| Compound | Symmetry | Method | Volume [Å³ per atom] |
|---|---|---|---|
| InAl$_{3}$BP$_{5}$ | Cm | DFT (r2SCAN) | 19.4 |